{"compound": "Na2MnTiSe4", "space_group": "P2/m, No. 10", "method": "r²SCAN+SOC", "orbital moments (spins along [−0.19 0 1], Mn) [μB]": 0.017, "orbital moments (spins along [−0.19 0 1], Ti) [μB]": -0.016, "orbital moments (spins along [1 0 0.43], Mn) [μB]": 0.013, "orbital moments (spins along [1 0 0.43], Ti) [μB]": -0.014}
{"compound": "amorphous Fe58B22Ga20", "method": "DFT (r2SCAN)", "remark": "a learned potential made the glass", "Young's modulus [GPa]": 110.074}
{"compound": "rhombohedral LaAlO3", "system": "complex of calcium on the lanthanum site and strontium on the lanthanum site", "method": "DFT (r2SCAN)", "lowest energy found relative to the nearest pair (charge -2, 5.36 Å apart) [eV]": -0.04, "lowest energy found relative to the nearest pair (charge -2, 5.37 Å apart) [eV]": -0.04}
{"compound": "Zr6IrAs2", "space_group": "P-62m, No. 189", "method": "DFT (r2SCAN)", "field gradient Vzz (Ir) [×10²¹ V/m²]": 41.7, "field gradient's asymmetry (Ir)": 0.00, "quadrupole coupling size (Ir) [MHz]": 823, "highest NQR line (Ir) [MHz]": 412}